Simulation summary

compound, space group, system, method, result
MgAg₂Al₂, "C2/m, monoclinic", P = 4.5 GPa, LDA, volume 16.0 Å³ per atom
MgLa2GeO6, R-3, -, GW (G0W0 from HSE06), calculated direct band gap 6.956 eV